We ran RPBE ΔSCF on r²SCAN+rVV10 geometries on a W atom (bonded to 6 F, and to Mo of the surface) of intact adsorbed WF6 on bare Mo(110) (coverage 0.89 per nm²) (remark: its lab check passed, but had no case like this; partly dissociated, with a bond stretched by over 18%; its calibration, in a metal, may not carry over; at best metastable, as a reacted form is lower; less sure for a transition metal in a compound) and found that its binding energy Eb of the tungsten 4f7/2 level with respect to the Fermi energy after calibration to one experimental line is 33.42 eV.
When YRhGa (Pnma) (crystal structure from r2SCAN, cell edges b, a, c in order of increasing length) is calculated with r²SCAN + Boltzmann transport with a constant mean free path (remark: this method missed its lab check; the bands' parts of the mean Hall coefficient nearly cancel, so unequal scattering could change even its sign; so anisotropic that a polycrystal's value can lie far from the mean), the initial slope dρ_H/dB of the ordinary Hall resistivity for B ∥ a at 295 K (negative if electron-like) is 4.86 ×10⁻¹⁰ m³/C, the ordinary Hall effect (OHE) coefficient in a weak b-axis magnetic field at 295 K (negative for electrons) is -10.8 ×10⁻¹⁰ m³/C, the 295 K low-field ordinary Hall coefficient (B along c, electrons negative, holes positive) is 3.60 ×10⁻¹⁰ m³/C and the ordinary Hall coefficient R0 in the weak-field limit at 295 K, averaged over directions (negative for electron-like carriers) is -0.771 ×10⁻¹⁰ m³/C.
When the ligand transfer F* + Al(CH3)3 → CH3* + AlF(CH3)2, which hands CH3 to a top Zr atom (originally bonded to 6 F) on (100) surface of β-ZrF4 (surface area of 1.54 nm² per cell) is calculated with rev-vdW-DF2//r²SCAN+rVV10 (remark: not checked against measurements), the adsorption energy E_ads prior to reaction, with negative values for exothermic adsorption is -1.06 eV, the reaction energy from the separated reactants to the separated products is 0.29 eV, the reaction energy before product desorption, relative to the separated reactants is -1.31 eV and the energy of the desorbed gaseous product relative to its adsorbed state is 1.61 eV.
When F on O's site next to interstitial H in β-Ga2O3 (C2/m) (charge 0, at a 3-fold site of O, C1 symmetry, local vibrational mode: the 3rd highest of 3, a bend or wag of H across its bonds to Ga and Ga) is calculated with PBEsol at r²SCAN's lattice, the harmonic frequency is 968 cm-1.
We ran HSE06 on r²SCAN geometries on an O atom (bonded to 2 In and 1 Ga; 3.62 Å from the defect) at interstitial H (charge -1; as a hydroxyl; nearest metals In at 2.4 Å, Ga at 2.5 Å, In at 2.5 Å, In at 2.7 Å and Ga at 3.0 Å) in amorphous In-Ga oxide (In:Ga = 1:1) (remark: such values missed their lab check; a learned potential made the glass; metals trap two of the electrons, and in HSE06 such forms are almost never as stable as charge +1; includes a lasting rearrangement of the glass) and found that its ¹⁷O QCC (C_Q) is 5.03 MHz.
We ran r²SCAN+rVV10 on a cluster of 2 In atoms on the bare TiN(100) surface (lowest-energy flat-lying configuration) and found that its smallest In-In separation within the cluster is 3.02 Å, its d_min(N_surf) is 2.34 Å, its Bader net charge on the supported cluster (positive = electron-deficient) is -0.13 e, its Σm_Hirshfeld over the cluster atoms (spin only) is 0.0 μ_B and its cluster/support interaction energy with the isolated cluster kept at its adsorbed geometry (positive for attraction) is 3.25 eV.
When RuO4 adsorbed on a full inhibitor layer of butyl(dimethylamino)dimethylsilane (bound by SiMe2(nBu)(NMe2) + H* → SiC6H15* + C2H7N; 2.1 per nm²) on amorphous SiO2 surface with an OH density of 4.1 nm⁻² (A = 1.45 nm² per cell) is calculated with r²SCAN+rVV10 (remark: one patch of a glass that a learned potential made; the slab has a lower form), the nearest-neighbor distance from the molecule's Ru to surface O is 3.05 Å, the height of the precursor Ru atom above the topmost heavy atom of the undisturbed layer is -1.9 Å and the net molecular charge in the adsorbed state (Bader partitioning) is -0.06 e.
When Al_Ni–Ni_i defect pair in Ni5Al3 (Cmmm) (lowest-lying variant of this type identified, unit cell with a shorter than b) is calculated with RPBE + dilute-defect thermodynamics with r²SCAN vibrations (remark: not checked against measurements), the log10 of the equilibrium defect concentration per lattice site at 400 °C in the stoichiometric crystal is -24.0, the log10 ceq (per lattice site) at 400 °C, Al-rich by 0.2 at.% is -23.3 and the log10 ceq (per lattice site) at 400 °C, Ni-rich by 0.2 at.% is -24.7.
We ran r2SCAN on tetragonal (P42/nmc) HfO2 with Al on 12.5% of the cation sites and compensating vacancies on 3.12% of the O sites, with the dopants clustered on neighbouring sites (no external stress, supercell composition Hf28Al4O62) (remark: not checked against measurements; the tetragonal cell is distorted, and is tetragonal only on average) and found that its mean optical dielectric constant is 4.44.
When an In atom (bonded to 5 O at 2.04 to 2.28 Å) in a-InGaZnO4 at a low density of 5.53 g/cm³ (pristine, quenched model 8) is calculated with LAK on r²SCAN geometries (remark: such values missed their lab check, which had only other elements; a learned potential made the glass), the quadrupole coupling constant C_Q of ¹¹⁵In is 301 MHz.
We ran transition-state theory on r²SCAN+rVV10 on the reaction Hf(NMe2)4 → C8H23HfN4* + H* (by C-H scission; Hf(NMe2)4 = tetrakis(dimethylamido)hafnium) at a full inhibitor layer of butylamine (bound by BuNH2 → C4H10N* + ½ H2; 6.1 per nm²) on bare Cu(111) (1.48 nm² cell, gas at 10 Pa) (remark: not checked against measurements; a surface atom is drawn up, over an unknown barrier; from a constrained structure, not a true saddle; with estimated vibrations) and found that its log10 A (s⁻¹), reaction from the adsorbed state, 250 °C is 9.9 and its log10(k/s⁻¹) from the adsorbed state at 250 °C is -31.5.
When a Cl atom (in Cl3Hf; bonded to Hf) of the adsorbed product of the step HfCl4 → HfCl3* + Cl* on bare Rh(111) surface (surface coverage 1.01 nm⁻²) is calculated with r²SCAN on r²SCAN+rVV10 geometries (remark: the product may have lower forms), the atoms-in-molecules (AIM) charge on Cl in the ground state is -0.62 e, the Bader charge on core-ionised Cl, counting the hole's positive charge is 0.04 e and the increase in the adsorbate's Bader electron population with the core hole (an overestimate of the charge transfer) is 0.67.
When a Ga atom (neighbours O at 1.82, 1.83 and 1.93 Å; nearest metal Ga at 2.89 Å; 1.74 Å from the defect) with the most spin in its sphere at an O vacancy (charge +1; the missing O was bonded to 3 Ga; nearest metals Ga at 1.7 Å, Ga at 1.9 Å, Ga at 2.6 Å, Zn at 3.4 Å and Ga at 3.4 Å) in In-Ga-Zn oxide (amorphous, 1:4:1 metal atomic ratio) is calculated with LAK on r²SCAN geometries (remark: not checked against measurements; a learned potential made the glass; the isotropic part lacks core polarization; this form is never the stable one in HSE06), the Ga-69 isotropic HFCC is 1381 MHz, the smallest-magnitude principal value of the ⁶⁹Ga hyperfine tensor is 1313 MHz, the intermediate-magnitude ⁶⁹Ga A-tensor principal component is 1317 MHz and the ⁶⁹Ga hyperfine principal value (largest in magnitude) is 1513 MHz.
When the gas-phase reaction Hf(MeCp)(OMe)3 → Hf(MeCp)(OMe)2 + OMe is calculated with ωB97M(2)//PBE0-D3(BJ) (remark: not checked against measurements), the bond-breaking enthalpy at 298 K is 467.6 kJ mol⁻¹.
We ran PBEsol on r²SCAN geometries on an extra Al atom in hydrogenated amorphous silicon carbonitride (SiCN:H) with 21% H (mean over cells' lowest sites) (remark: not checked against measurements; the glass is a bond-switching model; the guest binds to a flaw of the glass in some cells; inside a band) and found that its (3+/+) transition level above the valence band is -0.14 eV.
When the gas-phase dissociative ionization e⁻ + XeF → Xe⁺ + F + 2 e⁻ is calculated with B2GP-PLYP-D3(BJ)//ωB97X-D3(BJ) (remark: not checked against measurements), the minimum energy thermochemically required for the reaction at 0 K is 12.06 eV.